{"compound": "Cu1 In1 Mn1 Ni1", "space_group": "P4/nmm", "system": "1 + 1 superlattice", "method": "DFT-PBEsol", "energy of formation [eV/atom]": 0.0}
{"compound": "Pb4 S2 Se1 Te1", "space_group": "Pm", "method": "PET-OMat-S (machine-learned potential)", "energy of formation [eV/atom]": -0.5}
{"compound": "Fe4 Pd1 Ru1", "space_group": "Cmmm", "system": "1 + 1 superlattice", "method": "revTPSS", "remark": "doubtful: it includes the strain energy of another functional's geometry", "energy of formation [eV/atom]": 0.1}
{"compound": "Cd4 Pd1 Pt1 Zn2", "space_group": "Pmm2", "system": "2 + 2 superlattice", "method": "DFT-PBE", "energy of formation [eV/atom]": -0.2}
{"compound": "La1 O8 Sc1 Ta2", "space_group": "I-4", "method": "revPBE", "remark": "doubtful: it includes the strain energy of another functional's geometry", "energy of formation [eV/atom]": -2.9}
{"compound": "TaNb5N6", "space_group": "P-62m", "method": "DFT-PBEsol", "energy of formation [eV/atom]": -1.4}
{"compound": "Ag2 As1 K4 P1", "space_group": "C2/m", "system": "2 + 2 superlattice", "method": "optB88-vdW", "remark": "doubtful: it includes the strain energy of another functional's geometry", "energy of formation [eV/atom]": -0.5}
{"compound": "Cd4 S3 Se3 Zn2", "space_group": "Pc", "system": "2 + 2 superlattice", "method": "PBE+D3(BJ)", "remark": "doubtful: it includes the strain energy of another functional's geometry", "energy of formation [eV/atom]": -0.6}